DFT results

[N12] FeB-type TiSi in Pnma: electronic DOS in a window of about ±0.2 eV centered on the Fermi energy = 0.324 states/eV per atom